Calculated properties

Within LDA+U, Co2Au2TeO6 in C2/m (in the Ag2Co2TeO6 lattice) is found to have a maximum local spin moment of 2.614 μB.
PdCo3Fe in P-1 was studied in PBEsol, where its total magnetic moment per atom equals 1.58 μB per atom.
PtSnS2Te2 in Imm2 was studied in HSE06 (remark: doubtful), where its theoretical bandgap energy equals 0.24 eV.
SnCdP2 chalcopyrite ((100) in-plane biaxial strain of -1%) was studied in r2SCAN, where its direction-averaged hole mass mh (harmonic mean) equals 0.156 mₑ, its strain energy per atom equals 1.520 meV atom⁻¹ and its avg. in-plane stress (+ = tension) equals -0.895 GPa.
Within r2SCAN+D3(BJ), TiZr3S8 in R-3m (at 3 gigapascals) is found to have a volume per atom of 20.9 Å³ per atom.
WHf4Se5Te5 in P3m1 was studied in r2SCAN+rVV10, where its volume per atom equals 26.9 Å³ per atom.
Within PET-OMat-S (machine-learned potential), Al4Nb2Sc in I4/mmm is found to have a Hill-averaged shear modulus GH of 70.65 GPa, a Young's modulus E in the Hill approximation of 173.6 GPa, a C11 of 194.9 GPa, a C12 of 74.19 GPa, a C13 of 65.77 GPa and a C33 of 163.3 GPa.
Within LDA, TlK2CsCl4 in P2/m is found to have a volume per atom of 30.7 Å³ per atom.
Within r2SCAN, La2Pt4InSi3 in P-4m2 (+2% biaxial strain in the (001) plane, other dimensions held) is found to have a mean nearest-neighbor separation of 2.671 angstrom, a shortest bond length from In to its first coordination sphere of 2.669 angstrom and a longest In–X distance (X = first-shell neighbor) of 2.669 angstrom.
In2CaSiO6 in Cc ((001) in-plane biaxial strain of -2.4%) was studied in LDA, where its theoretical bandgap energy equals 2.25 eV.
Within r2SCAN, Ti2TaZrSi4 in Pmmm is found to have a mean density of states in a window of roughly ±0.2 eV centred on EF of 0.507 states/eV per atom.
Co6FeGe in P-6m2 was studied in MS-PBEl, where its total magnetic moment per atom equals 1.44 μB per atom.
InN in P-6m2 was studied in HSE06, where its theoretical bandgap energy equals 0.00 eV. As measured, InN (phase not stated) has a band gap of 0.7 eV (approximate, revised value).
Ag3Ir2Sc3 in P-62m was studied in PBEsol, where its C33 equals 150.7 GPa, its C44 equals 50.53 GPa, its Poisson's ratio from the Hill-averaged bulk and shear moduli equals 0.328, its polycrystalline longitudinal elastic wave velocity vl equals 4.311 km s⁻¹, its transverse elastic wave velocity in the polycrystal equals 2.182 km s⁻¹ and its Debye characteristic temperature from elastic data equals 278.6 K.
Within r2SCAN+rVV10, Na3CrBr6 in P-31c is found to have a total magnetic moment per atom of 0.30 μB per atom.
PbHg4S5 in I-4m2 was studied in HSE06, where its ΔHf equals -0.22 eV/atom.
Within LDA, NiCo3 in P4/mmm is found to have a theoretical bandgap energy of 0.00 eV.
Within LDA, BiAg2AsSe4 in Imma (at 3 gigapascals) is found to have a mean density of states in a window of roughly ±0.4 eV centred on EF of 0.163 states/eV per atom.
Within AM05, SnLa3O2 in I4/mmm is found to have a volume per atom of 23.3 Å³ per atom.
Within RS-DDH, C6H18Cl4P2Si in P21/c is found to have a theoretical bandgap energy of 7.17 eV.
NiAs-type ScTe (shear strain of +2.25% between the [1-100] and [11-20] directions) was studied in LDA (remark: doubtful), where its avg. Fermi velocity vF equals 2.766 10⁵ m/s.
CaSrSCl2 in P2/m was studied in TASK, where its average electron effective mass equals 0.77 mₑ.
InTi2N MAX phase ((10-10) in-plane biaxial strain of +1.6%, no out-of-plane cell relaxation) was studied in PET-MAD-S 1.6 (machine-learned potential), where its strain energy per atom equals 6.718 meV atom⁻¹ and its avg. in-plane stress (+ = tension) equals 4.570 GPa.
Within optB88-vdW, Ag3Pt3La2 in Amm2 (in the La2Pt3Hg3 lattice) is found to have a mean density of states in a window of roughly ±0.2 eV centred on EF of 0.515 states/eV per atom.